First-principles data

1. zinc-blende ZnS [F-43m], vacancy of S next to interstitial H, charge +1, C2v symmetry: RPBE at r²SCAN's lattice mean distance from H to 2 Zn neighbours (for the defect's H, 64-site cell, one k-point) 1.786 Å